Computed values

RPBE on rescaled r²SCAN geometries predicts that S at a vacancy trap on the Zr sublattice of zirconium disilicide (ZrSi₂) in Cmcm, No. 63 (remark: not checked against measurements) has a log₁₀ c_v for 50% S trapping at 100 °C (c_v in vacancies per host atom) of -31.0, a log₁₀ c_v for 50% S trapping at 400 °C (c_v in vacancies per host atom) of -17.5 and a log₁₀ c_v for 50% S trapping at 800 °C (c_v in vacancies per host atom) of -11.1.
RPBE on rescaled r²SCAN geometries predicts that an extra O atom in amorphous Zr41Si11N48 (in one cell, at the highest saddle of the easiest endless path, with nearby atoms Zr 2.01, Zr 2.04, Zr 2.14 Å away, without zero-point energy) (remark: not checked against measurements; the glass itself settled at a site, which makes this unsure; a most stable site has a host atom moved to another place, and a lower one may have been missed; for H in metallic glasses such barriers are mostly above the measured ones; a learned potential made the glass) has an activation energy for diffusion of 2.69 eV.
r²SCAN ΔSCF on r²SCAN+rVV10 geometries gives a C atom (in C4H13N2OTi; bonded to 3 H and N; C-N 1.44 Å; one of 2 alike) of the adsorbed product of the step O-Ti(NMe2)3* + H2O → O-Ti(NMe2)2(OH)* + HNMe2 (earlier: Ti(NMe2)4 binds at O-H and loses NMe2 as HNMe2) on a-Ta₂O₅ (4.7 OH/nm²) (coverage 0.79 per nm²) (remark: not checked against measurements; one small patch, and a learned potential made the glass; the surface is metastable, as it has a lower form; the product may have lower forms) a C 1s BE shift, ref. C bonded to 3 H and N in gaseous Ti(NMe2)4, averaged over 8 such atoms of -0.26 eV, an initial-state part of the C 1s shift (relative to C bonded to 3 H and N in gaseous Ti(NMe2)4, a mean over 8 such atoms) of 0.51 eV and a final-state (screening) part of the C 1s shift (relative to C bonded to 3 H and N in gaseous Ti(NMe2)4, a mean over 8 such atoms) of -0.77 eV.
r²SCAN ΔSCF on r²SCAN+rVV10 geometries predicts that an O atom (in CH2O; bonded to C, and to 2 Al of the surface) of the adsorbed product of the step OMe* → H2C=O* + H* (earlier: OMe is adsorbed alone) on clean Al(111) surface (coverage 0.91 per nm²) (remark: not checked against measurements; the product may have lower forms) has a core-level O 1s binding-energy shift (relative to O bonded to H and C in gaseous MeOH, after adding the adsorbate-free surface's work function) of -3.15 eV, an initial-state part of the O 1s shift (relative to O bonded to H and C in gaseous MeOH, after adding the adsorbate-free surface's work function) of 1.17 eV and a final-state (screening) part of the O 1s shift (relative to O bonded to H and C in gaseous MeOH, after adding the adsorbate-free surface's work function) of -4.32 eV.
harmonic transition-state theory on r²SCAN+rVV10//rev-vdW-DF2 gives MoF₅* → MoF₄* + F* on Si-terminated tetragonal MoSi₂(112) with 16.9 preadsorbed Si atoms/nm² (1.24 nm² cell) (remark: the same calculation in rev-vdW-DF2 missed its lab check on clean surfaces' barriers; the surface itself rearranges; the layer rearranges into a lower form than its reference; an adsorbed state may be short-lived; a ligand has nearly left the adsorbed molecule; the layer has a lower arrangement that the search missed; counts from the reactant's rearranged layer; no saddle, as the path falls straight to the products; may be too fast, as any rise to the separated fragments isn't counted) a 200 °C forward rate constant, log10(k/s⁻¹) of 12.8, a 300 °C forward rate constant, log10(k/s⁻¹) of 12.7 and a 400 °C forward rate constant, log10(k/s⁻¹) of 12.6.
r²SCAN with semicore states predicts that an O atom (bonded to 4 In at 2.08 to 2.30 Å) in In-Zn-O in the amorphous phase (In:Zn at. ratio 5:1) (defect-free, quenched sample 4) (remark: such values missed their lab check; a learned potential made the glass) has a C_Q(¹⁷O) of -2.53 MHz.
HSE06 hybrid DFT gives Sb on Hf's site in HfSiO4 in I41/amd (charge 0, spin 1/2, about D2d symmetry) (remark: this charge is never the stable one) a net spin magnetization summed over all Hf sites of 0.00 electrons, a net spin magnetization summed over all O sites of 0.61 electrons, a net spin magnetization summed over all Sb sites of 0.36 electrons and a net spin magnetization summed over all Si sites of 0.03 electrons.
one-shot HSE06 on r²SCAN+rVV10 orbitals and geometries predicts that a slab model of the tetragonal Hf₀.₅Zr₀.₅O₂ (100) surface (P42/nmc, free-standing, 8 cation layers) (indexed on a 3.6 × 3.6 × 5.2 Å cell, Hf and Zr in alternate planes, with 3 HCl taken up on each face per 37 Å² cell) (remark: not checked against measurements) has a surface energy γ (mean of both faces, relative to the crystal and free HCl at 0 K) of -0.28 J m-2, a relative energy (references: bulk monoclinic P21/c and free HCl, 0 K) of 45.0 meV per cation and a polymorph energy of the bulk from which the slab was cut, measured from the monoclinic (P21/c) bulk of 125.5 meV per cation.
HISS + one-dimensional multiphonon theory with HSE06 coupling predicts that a vanadium substitutional on Zr in baddeleyite (zirconium dioxide) (net spin 2 μB at charge -1 and 3 μB at charge -2) (remark: such values missed their lab check badly, and real capture can be far faster) has an electron capture cross section by direct multiphonon emission at 300 K for the defect in charge state -1 of 5.7e-18 cm².
r2SCAN meta-GGA gives the point defect C_{La} in rhombohedral perovskite LAO a nearest-neighbour C–O distance, charge state +1 of 1.28 Å, an off-centre displacement of the C atom at charge +1 of 1.58 Å, a nearest-neighbour C–O distance, charge state -1 of 1.38 Å, an off-centre displacement of the C atom at charge -1 of 1.09 Å, a nearest-neighbour C–O distance, charge state -2 of 1.51 Å and an off-centre displacement of the C atom at charge -2 of 1.13 Å.
PBEsol ΔSCF on r²SCAN+rVV10 geometries gives an N atom (in a molecule with no bond to the surface; bonded to 3 H; accepting an H bond from O, donating an H bond to O) of intact adsorbed NH3 on α-cristobalite SiO₂(101) with OSiMe3 and OH coverages of 2.4 and 2.4 nm⁻² (coverage 0.61 per nm²) (remark: not checked against measurements; one of several forms of this termination) a nitrogen 1s core-electron binding energy shift (ΔCEBE) from N bonded to 3 H in gaseous NH₃ of -1.13 eV.
ωB97M-V/SMD//B3LYP-D4 gives aqueous-phase Si–O bond cleavage by H2O in a Si(CH₃)(OH)₂-OSiH₃ cluster model of low-k organosilicate glass (6 further explicit waters, in pure water, associative path) (remark: this method missed its lab check) a Gibbs energy change ΔG for forming the prereaction complex from the separated reactants at 25 °C of 8.0 kJ/mol, a ΔG of the adduct intermediate with respect to the separate reactants at 25 °C of 95.2 kJ/mol, a Gibbs energy at 25 °C of the second transition state, where the silicon–oxygen bond breaks, referenced to infinitely separated reactants of 103.7 kJ/mol and a Gibbs free energy change from the separated reactants to the product complex at 25 °C of 27.3 kJ/mol.